Simulation summary

amorphous Ga-Zn mixed oxide with a molar Ga-to-Zn ratio of 5:1, Ga atom (with a share of the trapped electrons; neighbours O at 1.84, 1.90 and 1.91 Å; nearest metal Ga at 2.44 Å; 4.29 Å from the defect) at interstitial H (charge -1; as a hydroxyl; nearest metals Ga at 2.2 Å, Zn at 2.5 Å, Ga at 2.5 Å, Ga at 2.7 Å and Ga at 3.1 Å)
functional: LAK ΔSCF on r2SCAN geometries
remark: not checked against measurements; a learned potential made the glass; metals trap two of the electrons; includes a lasting rearrangement of the glass; without the cell's charged background, about 0.2 eV higher per unit of positive charge
Ga 2p core-level shift (CLS) from the mean Ga binding energy in the pristine film: -1.29 eV

amorphous In-Ga mixed oxide with a molar In-to-Ga ratio of 1:5, Ga atom (with a share of the trapped electrons; neighbours O at 1.91, 1.94, 2.09 and 2.25 Å; nearest metal Ga at 2.65 Å; 1.48 Å from the defect) at an O vacancy (charge 0; the missing O was bonded to 3 Ga; nearest metals Ga at 1.5 Å, Ga at 1.6 Å, Ga at 2.1 Å, Ga at 3.3 Å and Ga at 3.4 Å)
functional: LAK ΔSCF on r2SCAN geometries
remark: not checked against measurements; a learned potential made the glass
Ga 2p core-level shift (CLS) from the mean Ga binding energy in the pristine film: 0.02 eV